Calculated properties

DFT (r2SCAN) run on TlAg23S8F8 in P1 finished: theoretical electronic band gap = 0.80 eV